{"compound": "SrMgPd2Ga", "space_group": "I-4m2", "system": "(100) surface, 4.2 Å film", "method": "mBEEF", "remark": "doubtful: it includes the strain energy of another functional's geometry", "surface energy [J/m2]": 0.8}
{"compound": "beta-PdCu", "system": "Zr incorporated on the Pd sublattice (ZrPd), 1-in-16 replacement", "method": "DFT (PBEsol)", "density of states within about 0.4 eV of the Fermi level [states/eV per atom]": 0.489}
{"compound": "NaTaBr6", "space_group": "C2/m", "method": "PET-OMat-S+D3(BJ) (machine-learned potential)", "lowest optical phonon at the zone centre (negative if imaginary) [cm⁻¹]": 29.83}
{"compound": "SrRuPF(101) slab", "space_group": "P4/nmm, tetragonal", "system": "thickness t = 14.5 Å", "method": "DFT (PBEsol)", "work function [eV]": 4.0}
{"compound": "Ir3Zn", "space_group": "Imm2, orthorhombic", "method": "PET-OMat-S (machine-learned potential)", "lowest optical phonon at the zone centre (negative if imaginary) [cm⁻¹]": 97.00}
{"compound": "In6AlSb7", "space_group": "Cm", "system": "Pb substituting for In (site 4 of 6), 1 in 18", "method": "DFT (LDA)", "remark": "doubtful", "net spin moment of the cell [μB]": 0.242, "largest spin moment on one atom [μB]": 0.045}
{"compound": "PtNi3", "space_group": "P6_3/mmc, hexagonal", "system": "Li incorporated on the Ni sublattice (LiNi), 1-in-18 replacement", "method": "DFT (r2SCAN)", "substitution energy [eV]": -0.5}
{"compound": "Mo2N3(010) slab", "space_group": "Cm, monoclinic", "system": "thickness t = 8.5 Å", "method": "DFT (PBEsol)", "work function [eV]": 4.2}
{"compound": "Ca4TiN4", "space_group": "P-1, triclinic", "system": "Bi incorporated on the Ti sublattice (BiTi), 1-in-4 replacement", "method": "DFT (PBEsol)", "net spin moment of the cell [μB]": 1, "largest spin moment on one atom [μB]": 0.327}
{"compound": "Ni5Al", "space_group": "P-62m", "system": "(10-10) surface, 11.2 Å film", "method": "DFT (PBEsol)", "density of states within about 0.2 eV of the Fermi level [states/eV per atom]": 1.491, "spin polarisation near the Fermi level [%]": -52.53, "largest spin moment on one atom [μB]": 0.353}
{"compound": "Cs2N3Cl", "space_group": "P4/mbm", "method": "DFT (PBEsol)", "volume [Å³/atom]": 25}
{"compound": "NiCuAl(001) slab", "space_group": "Cmcm, orthorhombic", "system": "thickness t = 9.5 Å", "method": "DFT (LDA)", "work function [eV]": 4.9}
{"compound": "CsLaPbF6", "space_group": "P3, trigonal", "system": "neutral Li interstitial (Li_i), simulation box of 27 atoms", "method": "DFT (r2SCAN)", "largest shift of a host atom [Å]": 1.113}
{"compound": "Co6Al7Ga", "space_group": "Pm, monoclinic", "method": "HISS", "density of states within about 0.4 eV of the Fermi level [states/eV per atom]": 0.439}
{"compound": "BaPd2Ga(11-20) slab", "space_group": "P6_3/mmc, hexagonal", "system": "thickness t = 8.8 Å", "method": "HSEsol", "calculated band gap [eV]": 0.0}
{"compound": "TiV2(10-10) slab", "space_group": "P6_3/mmc, hexagonal", "system": "thickness t = 4.3 Å", "method": "DFT (PBEsol)", "density of states within about 0.2 eV of the Fermi level [states/eV per atom]": 1.539}
{"compound": "BaCaAl4O8", "space_group": "Pm, monoclinic", "method": "DFT (r2SCAN)", "remark": "doubtful", "hole mass (harmonic mean over directions) [m_e]": 2.627}
{"compound": "Pb8Mg2Te5SSe4", "space_group": "Amm2, orthorhombic", "method": "DFT (r2SCAN)", "mean electron effective mass [m_e]": 0.36}
{"compound": "FeSi", "space_group": "Pm-3m", "system": "In substituting for Fe, 1 in 16", "method": "DFT (r2SCAN)", "density of states within about 0.4 eV of the Fermi level [states/eV per atom]": 0.634}
{"compound": "Tl2WCl4Br2", "space_group": "C2/m, monoclinic", "system": "neutral Br vacancy (VBr), simulation box of 36 atoms", "method": "hybrid DFT (HSE06)", "remark": "doubtful: the cells may be in different spin or electronic states, so their differences needn't come from the stated change", "density of states within about 0.4 eV of the Fermi level [states/eV per atom]": 0.401}
{"compound": "Pb7S5Se2", "space_group": "P-1, triclinic", "method": "DFT (r2SCAN)", "volume [Å³/atom]": 27}
{"compound": "InPS2Se2", "space_group": "C2, monoclinic", "method": "PET-MAD-S 1.6 (machine-learned potential)", "formation energy [eV/atom]": -0.4}
{"compound": "CsClF2", "space_group": "C2/m, monoclinic", "method": "TASK", "calculated widest gap near the Fermi level [eV]": 4.700, "calculated gap between filled and empty levels [eV]": 4.700}
{"compound": "TaCo2Al", "space_group": "Fm-3m", "method": "hybrid DFT (HSE06)", "calculated band gap [eV]": 0.0}
{"compound": "Pd3PtSe8", "space_group": "R-3, rhombohedral", "method": "MACE-MPA-0 (machine-learned potential)", "shear modulus (Hill average) [GPa]": 25.24, "Young's modulus (Hill average) [GPa]": 67.81, "energy of mixing from PdSe2 and PtSe2 in the Pbca structure [meV/atom]": -2.916, "Poisson's ratio (Hill average)": 0.344, "longitudinal speed of sound in a polycrystal [km/s]": 3.679, "transverse speed of sound in a polycrystal [km/s]": 1.796}
{"compound": "RhCo3", "space_group": "P6_3/mmc, hexagonal", "system": "neutral C interstitial (C_i), simulation box of 24 atoms", "method": "DFT (PBEsol)", "remark": "doubtful", "net spin moment of the cell [μB]": 31.84}
{"compound": "Sr3PbTe4", "space_group": "P4/mmm", "system": "(110) surface, 16.4 Å film", "method": "vdW-DF2", "ionization energy [eV]": 4.9}
{"compound": "Cs2SrMgBi2", "space_group": "P-4m2, tetragonal", "system": "neutral Cs vacancy (VCs), simulation box of 24 atoms", "method": "DFT (r2SCAN)", "net spin moment of the cell [μB]": 1, "largest spin moment on one atom [μB]": 0.161}
{"compound": "Sc5SnBi4(100) slab", "space_group": "I4/m, tetragonal", "system": "thickness t = 9.4 Å", "method": "hybrid DFT (HSE06)", "calculated band gap [eV]": 0.0}
{"compound": "Ti4Nb4Mo7Pb", "space_group": "Immm, orthorhombic", "system": "near configuration", "method": "vdW-DF3-opt1", "remark": "doubtful: it includes the strain energy of another functional's geometry", "interaction energy of the pair (negative for attraction) [eV]": -0.055}
{"compound": "Co4Pd(11-20) slab", "space_group": "R-3m, rhombohedral", "system": "thickness t = 6.3 Å", "method": "HSEsol", "remark": "doubtful: the cells may be in different spin or electronic states, so their differences needn't come from the stated change", "density of states within about 0.2 eV of the Fermi level [states/eV per atom]": 0.174, "spin polarisation near the Fermi level [%]": 51.40, "largest spin moment on one atom [μB]": 2.245}
{"compound": "Co2PdAu6", "space_group": "C2/m", "method": "hybrid DFT (HSE06)", "net magnetic moment [μB/atom]": 0.5}